r2SCAN+rVV10 with HSE06 band edges gives nickel at an interstitial site (Ni_i) in ordered GeSe0.25S0.75 (P-1) (alloy with an ordered atomic arrangement) (remark: a lower state may be missing; a charge may not be stable) a highest stable charge of 2 e and a lowest stable charge of -2 e.

r2SCAN-D4//ωB97X-D3(BJ) gives the gas-phase dissociative ionization e⁻ + RuH(hfac)(CO)2 → Ru(hfac)(CO)2 + H⁺ + 2 e⁻ (hfac: hexafluoroacetylacetonato) (remark: not checked against measurements) a thermochemical threshold energy at 0 K of 16.47 eV.

PBEsol ΔSCF on r2SCAN+rVV10 geometries gives a C atom (bonded to 3 H and C; C-C 1.48 Å) of intact adsorbed acetylacetone (enol) on fluorinated anatase TiO2(101), with 5.2 terminal F and 5.2 bridging F per nm² (adsorbate coverage of 0.86 per nm²) (remark: not checked against measurements; a bond of the surface opens) a core-level C 1s binding-energy shift (relative to C bonded to 3 H and C in gaseous Hacac, 1.49 Å from its heavy neighbour) of 0.79 eV.

DFT-HSE06 predicts that O interstitial near the amorphous HfO2/amorphous Al2O3 interface (site in a-Al2O3 at 5.1 Å from interface no. 2, bound to 2 O in the +2 state and to 3 Al in the -2 state) (remark: one site in one model; a metastable level; its depth differs with its charge; this method missed its lab check) has a transition level above valence band of amorphous HfO2 (+2/+1) of 1.02 eV, a transition level below conduction band of amorphous HfO2 (+2/+1) of 4.53 eV, a transition level above valence band of amorphous Al2O3 (+2/+1) of 0.89 eV and a transition level below conduction band of amorphous Al2O3 (+2/+1) of 4.55 eV.

HSE06 on r2SCAN geometries gives an O atom (neighbours Ga at 1.91 Å (which has 4 O), In at 2.15 Å (4 O), In at 2.15 Å (6 O), Zn at 2.18 Å (5 O); 3.19 Å from the defect) at an O vacancy with one H 3.1 Å away (charge 0; as H on metal; the missing O was bonded to 2 In and 2 Ga; the metals nearest to the vacant site are Zn at 2.2 Å, In at 2.2 Å, In at 2.3 Å, In at 2.5 Å and Ga at 3.6 Å) in amorphous In-Ga-Zn-O (In:Ga:Zn = 3:2:1) (remark: a learned potential made the glass; it may ionize in a larger cell; this form is never the stable one in HSE06) a net s spin on the atom (in its PAW sphere) of 0.009 electrons and a net p spin on the atom (in its PAW sphere) of 0.037 electrons.

rev-vdW-DF2 gives the band of the bend of OH bonded to two Hf (the highest in wavenumber of 4 such; one mode per cell) at the reacting site before the step O-H* + HfCl4 → O-HfCl3* + HCl on OH-terminated amorphous HfO2 (6.7 OH nm⁻²) (1.2 nm² per periodic cell) (remark: not checked against measurements; one small patch, and a learned potential made the glass) an infrared intensity (per cell, field normal to the surface) of 9.6 km/mol.

r2SCAN on r2SCAN+rVV10 geometries gives a Ga atom (bonded to 3 N, and to O of the surface) of intact adsorbed Ga(NMe2)3 on amorphous InGaZnO4 surface at a coverage of 6.9 OH per nm² (adsorbate coverage of 0.86 per nm²) (remark: one small patch, and a learned potential made the glass; the surface is metastable, as it has a lower form; a bond of the surface opens) a Bader charge of Ga (ground state) of 1.71 e, a Bader charge of Ga (with the core hole, counting its charge) of 2.04 e and an adsorbate's gain of Bader electrons with the core hole (which overstates the charge transfer) of 0.23.

DFT-r2SCAN gives an unsupported (001) film with a thickness of 2.93 nm, made of As1 Ta1 (I41md) (asymmetric slab of 20 atomic layers, Ta-terminated top surface, T = 300 K, transport along the lower-conductivity in-plane <100> direction) (remark: not checked against measurements; magnetic here, unlike the bulk, perhaps spuriously) a ballistic conductance per width (Fermi level shifted by -0.2 eV) of 9.86 G₀/nm, a ballistic conductance per width (Fermi level shifted by -0.1 eV) of 8.01 G₀/nm, a ballistic conductance per width (Fermi level shifted by +0.1 eV) of 4.68 G₀/nm and a ballistic conductance per width (Fermi level shifted by +0.2 eV) of 4.52 G₀/nm.